DFT results

At the PBE level, MnFePt (P3m1) (remark: not the ground state) shows a cell volume per atom of 14 Å^3/atom.